Pt2Cu4Al9 (R3, #146), gold substituting for platinum (site 2 of 2), 1 out of 4; DFT-HSE06; DOS near E_F (about ±0.4 eV): 0.199 states/eV per atom
Ge2ZnO2BrCl (P-1, #2); r2SCAN+rVV10; formation enthalpy: -1.23 eV/atom